[AM05] Nb3CrC4 in Pm-3m, -2% biaxial strain in the (001) plane: net spin moment = 0.25 μB per atom
[DFT-LDA] SnFe3Ge2 in P6/mmm: net spin moment = 0.61 μB per atom
[HSE] EuMg6In2 in P4/mmm: net spin moment = 0.79 μB per atom
[r2SCAN+rVV10] rhombohedral niobium molybdenum chromium oxide (NbMo2CrO6) in R3 (remark: doubtful): net spin moment = 0.10 μB per atom
[rVV10] orthorhombic niobium vanadium molybdenum selenide (NbVMo2Se8) in Pmm2: net spin moment = 0.05 μB per atom
[TASK] tetragonal strontium manganese germanide (SrMnGe) in P4/nmm: net spin moment = 1.24 μB per atom
[r²SCAN] hexagonal intermetallic Co5In in P-62m: net spin moment = 1.47 μB per atom
[PBEsol+SOC] tetragonal iron gallium carbide (Fe6Ga2C) in P4/mmm: net spin moment = 1.15 μB per atom